Calculated properties

| Compound | Case | Functional | Remark | Equilibrium trap charge state with EF at Ev of a-InGaZn4O7 [e] | Stable charge q with the Fermi energy at the amorphous InGaZn4O7 conduction-band edge [e] |
|---|---|---|---|---|---|
| zinc substituting for hafnium near the interface of amorphous HfO2 on amorphous InGaZn4O7 | 1.1 Å deep in the a-HfO2 layer measured from interface 2, bonded to 6 O | DFT-HSE06 | one site in one model; shallow levels aren't counted | 0.00 | -2 |